Formula & Space group & Case & Functional & Remark & Result \\
\hline
Zn2NI & P3m1 & - & PBE+D3(BJ) & doubtful: the gap is so narrow that the bands may be inverted & hole eff. mass (directional harmonic avg.) 0.117 m_0 \\
Sn$_{2}$Cs$_{2}$Cl$_{3}$I$_{3}$ & P$\bar{4}$m2, No. 115 & - & PET-OMAD-S (machine-learned potential) & - & lowest optical phonon frequency at Γ (imaginary shown as negative) -116.2 cm⁻¹ \\
TaBiPb$_{2}$O$_{6}$ & Amm2, No. 38 & - & HSE06@PBE & - & calculated min. direct gap 2.799 eV \\
ordered Ge$_{0.4}$Si$_{0.6}$ & R3m, No. 160 & +2% (0001) biaxial strain & DFT-r2SCAN & - & hole eff. mass (directional harmonic avg.) 0.172 m_0; strain energy E$_{s}$ 10.78 meV atom⁻¹; average in-plane stress (tensile positive) 3.982 GPa \\
FePt$_{2}$CuO$_{4}$ & C2/m, No. 12 & - & DFT-PBE & - & E$_{form}$ -0.70 eV/atom \\
Ag3CdNiSe4 & P-43m & spins alternating (110) planes & RPBE & - & electronic DOS in a window of about ±0.4 eV centered on the Fermi energy 0.779 states/eV per atom; largest atomic spin magnetic moment 0.927 Bohr magnetons \\
PbSi$_{5}$C$_{5}$Sn & P3m1, No. 156 & -0.8% (0001) biaxial strain & DFT (LDA) & - & electronic DOS in a window of about ±0.4 eV centered on the Fermi energy 0.132 states/eV per atom \\
SnGeSi$_{4}$N$_{8}$ & Pm, No. 6 & ε_[001] = +1.5%, uniaxial & DFT-PBEsol & - & cell volume per atom 11.7 Å³/atom \\